Computed values

r²SCAN gives Ge (110) with a NbN overlayer an interfacial energy γ of 1.42 J/m2. r²SCAN gives CdTe (001) with an Yb overlayer an interfacial energy γ of -2.82 J/m2. r²SCAN gives ZnO (0001) with a VSn2 overlayer an interfacial energy γ of -0.97 J/m2. r²SCAN gives In2AsP (001) with a Mo overlayer an interfacial energy γ of 0.69 J/m2. r²SCAN gives H-terminated diamond (100) with a Ni2B overlayer an interfacial energy γ of 2.55 J/m2. r²SCAN gives SiGe (100) with a CuTe overlayer an interfacial energy γ of 0.15 J/m2. r²SCAN gives SiGe (100) with an Yb3Ge5 overlayer an interfacial energy γ of 0.69 J/m2. r²SCAN gives CdZnTe2 (001) with a Ca overlayer an interfacial energy γ of -3.21 J/m2. r²SCAN gives AlGaAs2 (001) with a HfGe overlayer an interfacial energy γ of 0.81 J/m2. r²SCAN gives GaN (000-1) with a TaCo3 overlayer an interfacial energy γ of 2.01 J/m2. r²SCAN gives Ge (100) with a VN overlayer an interfacial energy γ of 1.24 J/m2. r²SCAN predicts that c-BN (001) with a Lu overlayer has an interfacial energy γ of 0.76 J/m2.